Calculated properties

Q: What does DFT (r2SCAN) give for a Ga atom (bonded to 4 O; 2.98 Å from the defect) at interstitial H (charge -1; as H on metal; nearest metals Ga at 1.6 Å, Zn at 2.4 Å, Ga at 3.0 Å, Ga at 3.2 Å and Zn at 3.3 Å) in a-GaZnO (Ga:Zn = 1:1) (remark: such values missed their lab check; a learned potential made the glass; usually not the lowest form at this charge)?
A: The ⁷¹Ga NMR quadrupolar coupling parameter C_Q is 20.7 MHz and the η_Q is 0.32.

Task: estimate the LAK on r2SCAN geometries result for a Ga atom (bonded to 5 O; to 4 O without the defect; 2.82 Å from the defect) at an O vacancy holding two H (charge +2; as one H on metal and a hydroxyl; the missing O was bonded to 2 In, 1 Ga and 1 Zn; nearest metals Ga at 2.0 Å, In at 2.2 Å, Zn at 2.5 Å, In at 2.5 Å and Zn at 3.2 Å) in non-crystalline InGaZnO4 (remark: such values missed their lab check; a learned potential made the glass).
Answer: ⁷¹Ga NMR quadrupolar coupling parameter C_Q 21.4 MHz

Q: What does HSE06 on r2SCAN geometries give for a Ga atom (bonded to 5 O; 3.57 Å from the defect) at interstitial H (charge -1; as H on metal; nearest metals Ga at 1.5 Å, Ga at 2.3 Å, Ga at 3.0 Å, Ga at 3.4 Å and Ga at 3.5 Å) in amorphous Ga2O3 (remark: such values missed their lab check; a learned potential made the glass; usually not the lowest form at this charge; includes a lasting rearrangement of the glass)?
A: The ⁷¹Ga NMR quadrupolar coupling parameter C_Q is -11.5 MHz.

Task: estimate the HSE06 on r2SCAN geometries result for a Ga atom (bonded to 4 O at 1.84 to 1.87 Å) (the higher in coupling of 2 such) in amorphous oxide with a metal composition of In:Ga:Zn = 2:2:1 (defect-free, quenched sample 8) (remark: such values missed their lab check; a learned potential made the glass; the sign means little, as η is near 1).
Answer: ⁷¹Ga NMR quadrupolar coupling parameter C_Q 12.8 MHz

Q: What does HSE06 on r2SCAN geometries give for a Ga atom (bonded to 5 O; 3.51 Å from the defect) at interstitial H (charge -1; as H on metal; nearest metals In at 1.8 Å, Ga at 2.7 Å, Ga at 2.7 Å, Zn at 2.8 Å and Zn at 2.9 Å) in amorphous oxide with a metal composition of In:Ga:Zn = 1:3:2 (remark: such values missed their lab check; a learned potential made the glass; usually not the lowest form at this charge)?
A: The ⁷¹Ga NMR quadrupolar coupling parameter C_Q is -15.9 MHz.

Task: estimate the DFT (r2SCAN) result for a Ga atom (bonded to 4 O; 3.05 Å from the defect) at interstitial H (charge -1; as H on metal; nearest metals Zn at 1.7 Å, In at 2.0 Å, Zn at 2.5 Å, Ga at 3.1 Å and Zn at 3.1 Å) in amorphous oxide with a metal composition of In:Ga:Zn = 1:1:2 (remark: such values missed their lab check; a learned potential made the glass; usually not the lowest form at this charge; the sign means little, as η is near 1).
Answer: ⁷¹Ga NMR quadrupolar coupling parameter C_Q 16.1 MHz and η_Q 0.91

Q: What does DFT (r2SCAN) give for a Ga atom (bonded to 4 O; to 5 O without the defect; 2.50 Å from the defect) at an O vacancy holding one H (charge -1; as H on metal; the missing O was bonded to 2 In and 2 Ga; nearest metals Ga at 2.0 Å, In at 2.2 Å, In at 2.4 Å, Ga at 2.5 Å and Ga at 3.3 Å) in a-InGaO (In:Ga = 3:1) (remark: such values missed their lab check; a learned potential made the glass; it may ionize in a larger cell; metals trap two of the electrons, and in HSE06 such forms are almost never as stable as charge +1; includes a lasting rearrangement of the glass)?
A: The ⁷¹Ga NMR quadrupolar coupling parameter C_Q is -12.2 MHz and the η_Q is 0.12.

Q: What does DFT (r2SCAN) give for a Ga atom (with a share of the trapped electrons; neighbours O at 1.85, 1.91 and 1.99 Å; nearest metal Ga at 2.42 Å; 1.72 Å from the defect) at an O vacancy (charge 0; the missing O was bonded to 2 Ga and 2 Zn; nearest metals Ga at 1.6 Å, Ga at 1.7 Å, Zn at 2.6 Å, Zn at 2.8 Å and Zn at 3.3 Å) in amorphous Ga-Zn oxide (Ga:Zn = 1:2) (remark: such values missed their lab check; a learned potential made the glass; includes a lasting rearrangement of the glass)?
A: The ⁷¹Ga NMR quadrupolar coupling parameter C_Q is -29.1 MHz and the η_Q is 0.47.